| Crystal | Functional | Remark | ε(1+/0) − Ev [eV] | Ec − ε(1+/0) [eV] | Absolute (+1/0) transition level (vacuum level = 0) [eV] |
|---|---|---|---|---|---|
| W_ad on free-standing ML 2H-WS₂ at 2% tensile biaxial strain | DFT-HSE06 | the same atoms are lower as another defect; such values missed their lab check | 0.42 | 1.46 | -5.61 |